DFT results

Q: What does r²SCAN give for a neutral N monovacancy (next to 3 Ge and 1 Sn) in SnGe3Si2N8 (R3m) (28-site supercell, all Δμ = 0 relative to the elemental phases)?
A: The defect formation enthalpy ΔH_f is 2.13 eV.

Q: What does PET-OMat-S (machine-learned potential) give for a neutral Se monovacancy in Mg3HgS3Se (Pm) (32-site supercell, all Δμ = 0 relative to the elemental phases)?
A: The defect formation enthalpy ΔH_f is 1.40 eV.

Task: estimate the GGA-PBEsol result for a neutral N-on-P antisite in Hf2Nb2C2PN (I4/mmm) (32-atom cell, from the pure elements).
Answer: defect formation enthalpy ΔH_f -2.51 eV

Q: What does MACE-MPA-0+D3(BJ) (machine-learned potential) give for a neutral Ba interstitial in BaTiSi3O9 (P-6c2) (28-site supercell, all Δμ = 0 relative to the elemental phases)?
A: The defect formation enthalpy ΔH_f is -1.19 eV.

Q: What does MACE-MPA-0 (machine-learned potential) give for a neutral Si monovacancy (site 2 of 2) in AlSi2TaO8 (I-4m2) (24-site supercell, all Δμ = 0 relative to the elemental phases)?
A: The defect formation enthalpy ΔH_f is 11.04 eV.

Task: estimate the GGA-PBEsol result for a neutral Zr-on-Sn antisite (site 2 of 3) in Hf2ZrSn3N8 (P1) (28-atom cell, from the pure elements).
Answer: defect formation enthalpy ΔH_f -3.85 eV

Task: estimate the GGA-PBEsol result for a neutral Mn-on-Co antisite defect (14-fold site) in Mn2Co21B6 (Fm-3m) (29-site supercell, all Δμ = 0 relative to the elemental phases).
Answer: defect formation enthalpy ΔH_f 0.02 eV

Q: What does MACE-MPA-0+D3(BJ) (machine-learned potential) give for a neutral S vacancy in tetragonal ZrOS (P4/nmm) (48-atom cell, from the pure elements)?
A: The defect formation enthalpy ΔH_f is 2.91 eV.